Calculated properties

An O atom (neighbours Ga at 1.86 Å (which has 3 O), Ga at 1.86 Å (4 O), In at 2.33 Å (5 O), Zn at 2.45 Å (5 O); 2.56 Å from the defect) at an O vacancy (charge +1; the missing O was bonded to 2 In and 1 Ga; nearest metals In at 1.7 Å, Ga at 1.9 Å, In at 2.3 Å, Ga at 3.7 Å and Ga at 3.7 Å) in amorphous InGaZnO4 (a-InGaZnO4) was studied in LAK on r2SCAN geometries (remark: not checked against measurements; a learned potential made the glass; this form is never the stable one in HSE06), where its isotropic ¹⁷O hyperfine coupling equals -56.5 MHz, its principal ¹⁷O hyperfine value (smallest in size) equals -47.4 MHz, its principal ¹⁷O hyperfine value (middle in size) equals -47.6 MHz and its principal ¹⁷O hyperfine value (largest in size) equals -74.6 MHz.
Within HSE06 on r2SCAN geometries, an O atom (neighbours Ga at 1.85 Å (which has 4 O), Zn at 1.89 Å (2 O), Zn at 1.90 Å (4 O); 3.25 Å from the defect) at an O vacancy holding one H (charge 0; as H on metal; the missing O was bonded to 1 Ga and 3 Zn; nearest metals Zn at 1.6 Å, Zn at 1.7 Å, Zn at 1.8 Å, Zn at 3.5 Å and Zn at 3.5 Å) in amorphous indium gallium zinc oxide with an atomic ratio of In:Ga:Zn = 1:3:6 (remark: not checked against measurements; a learned potential made the glass; this form is never the stable one in HSE06) is found to have an isotropic ¹⁷O hyperfine coupling of -50.0 MHz, a principal ¹⁷O hyperfine value (smallest in size) of -41.2 MHz, a principal ¹⁷O hyperfine value (middle in size) of -42.0 MHz and a principal ¹⁷O hyperfine value (largest in size) of -66.8 MHz.
An O atom (neighbours In at 2.19 Å (which has 4 O), In at 2.21 Å (5 O), In at 2.26 Å (6 O), In at 2.35 Å (4 O); 2.92 Å from the defect) at an O vacancy (charge +1; the missing O was bonded to 1 In, 1 Ga and 1 Zn; nearest metals In at 1.5 Å, Zn at 2.1 Å, Zn at 2.8 Å, Ga at 3.2 Å and Ga at 3.4 Å) in amorphous indium gallium zinc oxide with an atomic ratio of In:Ga:Zn = 4:2:3 was studied in LAK on r2SCAN geometries (remark: not checked against measurements; a learned potential made the glass; this form is never the stable one in HSE06), where its isotropic ¹⁷O hyperfine coupling equals -74.9 MHz, its principal ¹⁷O hyperfine value (smallest in size) equals -65.1 MHz, its principal ¹⁷O hyperfine value (middle in size) equals -65.1 MHz and its principal ¹⁷O hyperfine value (largest in size) equals -94.6 MHz.
An O atom (neighbours Ga at 1.82 Å (which has 3 O), Zn at 1.89 Å (4 O), Ga at 1.95 Å (5 O); 3.1 Å from the defect) at an O vacancy holding one H (charge 0; as H on metal; the missing O was bonded to 3 Ga; nearest metals Ga at 1.7 Å, Ga at 1.7 Å, Ga at 2.0 Å, Ga at 3.3 Å and Zn at 3.4 Å) in amorphous Ga-Zn oxide (Ga:Zn = 2:1) was studied in HSE06 on r2SCAN geometries (remark: not checked against measurements; a learned potential made the glass; this form is never the stable one in HSE06), where its isotropic ¹⁷O hyperfine coupling equals -61.3 MHz, its principal ¹⁷O hyperfine value (smallest in size) equals -46.1 MHz, its principal ¹⁷O hyperfine value (middle in size) equals -46.4 MHz and its principal ¹⁷O hyperfine value (largest in size) equals -91.4 MHz.